Computed values

Pb8S2Se3Te3 in No. 6 by PBE → average Pb-site bond length (4 nearest neighbors) 3.059 Å
PbSi2 in C2/m by PBE → average Pb-site bond length (4 nearest neighbors) 2.767 Å
HfPbSi4N8 in No. 6 by PBEsol → average Pb-site bond length (4 nearest neighbors) 2.126 Å
PbGe3 in No. 8 by PBEsol → average Pb-site bond length (4 nearest neighbors) 2.808 Å
ordered PbSi0.5Ge1.5 in No. 8 by r2SCAN → average Pb-site bond length (4 nearest neighbors) 2.773 Å
Pb3ZnS2Se2 in No. 8 by r2SCAN → average Pb-site bond length (4 nearest neighbors) 2.911 Å
PbSeO4 in C2/c by PBEsol → average Pb-site bond length (4 nearest neighbors) 2.652 Å
PbSi3C3Sn in No. 8 by PBEsol → average Pb-site bond length (4 nearest neighbors) 2.720 Å